Simulation summary

Formula	Space group	Case	Theory	Remark	Surface energy σ [J/m^2]
Rb4K4Hg3CdTe4(201) slab	P4mm	-	r2SCAN+rVV10	-	0.35
AcWO4Cl(20-1) slab	P21/c	-	r²SCAN	-	0.56
copper metasilicate (CuSiO3)	P4/mbm	(410)-oriented surface	r2SCAN+U+rVV10	may be polar	0.26
ScMo3(001) slab	P4/nmm	-	r²SCAN	-	0.84
Zn8Ti6V6N9(0001) slab	P-3	-	r²SCAN	-	0.89
NbNi6As(100) slab	Pm-3m	treated as non-magnetic	r²SCAN	-	1.83
Sr2Ge	P-62m	(0001) surface	r²SCAN	-	0.63
Mg3GeS4(201) slab	Cmmm	-	r2SCAN+rVV10	-	0.53
HgZn3Se3S(221) slab	Cm	-	r2SCAN+rVV10	-	0.50
Fe3Al2Si3(010) slab	P-1	treated as non-magnetic	r²SCAN	-	2.00
AgScHfSe4(001) slab	Imma	-	r²SCAN	-	0.56
BiIn3Te4(105) slab	I4/mmm	-	r2SCAN+rVV10	-	0.41